First-principles data

crystal; space group; system; experiment; functional; result
beta-GaS; P63/mmc; +0.8% biaxial strain in the (0001) plane; -; PBE+D3(BJ); "strain-induced change in total energy 0.979 meV atom⁻¹; mean biaxial stress (tension positive) 1.046 GPa"
Cd4CuGaO6; P2/m; at 6 GPa; -; r2SCAN; mean density of states in a window of roughly ±0.4 eV centred on EF 0.154 states/eV per atom
periclase (MgO); -; P = 10 GPa; MgO (Fm-3m) at ambient pressure: static permittivity 10 (298 K); PBEsol; static dielectric constant κ 8.6
rock salt AlN; -; -; AlN (phase not stated): band gap 6.2 eV (extrapolated to 0 K, Varshni fit); PBE; calculated VBM–CBM gap 4.36 eV
AgLiH₂; Pmn2₁; -; -; LDA; atomic volume 9.6 Å³/atom
Zn₂MgTe₃; P3m1; -; -; PBE; "C33 74.20 GPa; C44 14.83 GPa"
antiperovskite Sc₃BPb; -; -; -; PBE; mean density of states in a window of roughly ±0.2 eV centred on EF 0.275 states/eV per atom
LiK₅S₆; Amm2; -; -; PBEsol; electron effective mass 0.49 m₀